Calculated properties

r2SCAN+rVV10 predicts that m-lithium zirconate has an atomic volume of 10 Å^3/atom.
r2SCAN+U predicts that vanadyl arsenate (VO(AsO4)) in P4/n, tetragonal has a net magnetic moment μ of 0.0 Bohr magnetons per atom.
an optimally tuned hybrid (PBE-based, with a spin-orbit correction) predicts that Rb2CdSnTe4 in I-42m has a calculated band gap indirectness (E_dir − E_g) from the optimally tuned hybrid of 0.53 eV.
Experimentally, VB2 (P6/mmm) has a Young's modulus of 510 GPa. r2SCAN meta-GGA gives hexagonal vanadium diboride a shear modulus of 256 GPa and a Young modulus of 597 GPa.